Simulation summary

- monoclinic Cd1 Mg3 O5 Zn1 [Cm]: PBE+D4 (remark: doubtful: it includes the strain energy of another functional's geometry) ΔE_mix vs. Cm CdZn4O5 and Cm CdMg4O5 -14.35 meV per atom